the reaction Al(C2H5)2* + CuI* → Al(C2H5)2I* + Cu* on Al/Cu-terminated θ-CuAl2(101)
functional: optB88-vdW//rev-vdW-DF2
remark: this method puts whole depositions too far uphill; a bond is so stretched that an adsorbate may be little more than its pieces
reaction energy E_rxn, non-interacting separate adsorbates: -0.21 eV